Calculated properties

Ti3Nb2WO14 (C2/m) / DFT-HSE06 / calculated minimum direct band gap 3.66 eV / calculated band gap including spin-orbit coupling 2.78 eV